PtRh2Zn (I4/mmm) by r2SCAN+SOC => average volume per atom 14.0 Å³ per atom